Computed values

compound  symmetry  system  theory  result  measured
TiS  P-6m2  -  GFN1-xTB (tight binding)  density of states within about 0.2 eV of the Fermi energy 2.086 states/eV per atom; mean Fermi speed 0.604 10⁵ m/s  -
Nb$_{3}$Cr$_{2}$Mo$_{4}$  P$\bar{3}$m1  in the unit cell of Nb$_{3}$W$_{2}$Mo$_{4}$  GGA-PBEsol  Hill shear modulus 78.86 GPa; Young's modulus E in the Hill approximation 207.1 GPa; C11 286.8 GPa; C12 122.7 GPa; C13 146.9 GPa; C33 256.8 GPa  -
PdRu6Sn4  P3m1  at 3 GPa  AM05+SOC  density of states within about 0.4 eV of the Fermi energy 0.986 states/eV per atom; largest local magnetic moment (spin contribution) 0.036 μ_B  -
AlCu$_{5}$  P2/m  -  GGA-PBEsol  length of lattice vector a 4.334 Å; b 2.636 Å; c-axis lattice parameter 6.214 Å; calculated density 8.071 g/cc; average nearest-neighbor distance 2.522 Å; conventional unit cell angle β 92.44 degrees  -
HfTiRhAg$_{3}$  P4mm  -  GGA-PBEsol  ΔH$_{f}$ -0.26 eV per atom  -
ScTiCu$_{2}$  P4/mmm  -  r²SCAN  ΔH$_{f}$ -0.16 eV per atom  -
wurtzite CdS  -  applied [0001]–[11$\bar{2}$0] shear of +3%  SevenNet-0 (machine-learned potential)  E$_{strain}$ 0.865 meV atom⁻¹; shear stress σ$_{s}$ 0.363 GPa  -
ZrGeW2Si2  Amm2  -  PET-OMAD-S (machine-learned potential)  softest optical mode frequency at q = 0 (negative if unstable) 43.16 cm⁻¹  -
SO$_{2}$  Fm$\bar{3}$m  -  r²SCAN+D3(BJ)  calculated density 3.704 g/cc; average nearest-neighbor distance 2.105 Å; length of lattice vector a 4.861 Å; shortest S nearest-neighbor distance 2.105 Å  SO2 (phase not stated): density 1.928 g/cm³ (82 K)
SmAsSe  P4/nmm  -  GGA-PBEsol  calculated E$_{g}$ 0.00 eV  -
InCoI$_{3}$  C2/m  -  r²SCAN+rVV10  cell volume per atom 37.6 Å³/atom  -
GdPt$_{3}$Ge  P4mm  -  GGA-PBEsol  bulk modulus 134 GPa  -